First-principles data

| Crystal | Case | Functional | Remark | Result |
|---|---|---|---|---|
| adsorbate-free InP(110) | reaction Ti(NMe2)4 → Ti(NMe2)3* + NMe2* (dissociative adsorption), lateral cell area of 1.47 nm² | r2SCAN+rVV10 | - | ZPE(adsorbed state before reaction) − ZPE(separated reactants) 0.03 eV; ZPE correction to the reaction energy, separated reactants → product 0.01 eV |
| a-In-Ga-O (cation ratio In:Ga = 1:2) | O atom (bonded to 3 Ga at 1.87 to 1.90 Å), defect-free, melt-quenched sample 6 | HSE06 on r2SCAN geometries | such values missed their lab check; a learned potential made the glass | ¹⁷O quadrupole coupling constant (C_Q) 7.08 MHz |
| HCl/hexagonal La$_{2}$O$_{3}$(0001) at 1.7 HCl nm⁻², from the clean surface | A = 1.20 nm² per surface cell | r2SCAN+rVV10 | - | ⟨q$_{Bader}$⟩ before modification, surface O sites taking up 1 added H -1.38 e; post-modification mean Bader charge of surface O bound to 1 added H -1.33 e; initial mean bond distance to back-bonded La neighbours, intact bonds, for surface O that takes up 1 added H 2.347 angstrom; mean O–La back-bond length after modification, intact back bonds of surface O bonded to 1 added H 2.585 angstrom |
| hydroxylated monoclinic ZrO$_{2}$(-111) surface (4.5 bridging OH/nm²) | surface O atom (bonded to H and Zr, and to Ga of the adsorbate; accepting an H bond from O; 0.4 Å above the adsorbate-free surface's top heavy atom) beside intact adsorbed GaMe3, surface coverage 0.75 nm⁻² | PBEsol ΔSCF on r2SCAN+rVV10 geometries | its lab check passed, but had no case like this; a bond of the surface opens | O 1s binding energy (referenced to the vacuum level of the adsorbate-free surface, calibrated to one measured line) 536.16 eV; O 1s chemical shift referenced to the substrate's own O 1s line 1.33 eV |